{"compound": "ordered Ta0.5Nb0.5CuAl", "space_group": "Amm2", "system": "neutral copper-on-aluminum antisite (next to 2 Al, 4 Cu, 3 Nb and 3 Ta), relative to the pure elements, supercell of 36 atoms", "method": "rev-vdW-DF2", "remark": "doubtful: it includes the strain energy of another functional's geometry", "defect formation energy [eV]": 1.05}